First-principles data

crystal & case & theory & avg. polar displacement of anions vs. ideal fluorite lattice sites [Å] \\
\hline
polar orthorhombic (Pca21) HfO2 with La on 6.25% of the cation sites and compensating vacancies on 1.56% of the O sites & (111) film at +1% biaxial strain, one quasi-random Hf30La2O63 cell & r2SCAN+rVV10 & 0.268 \\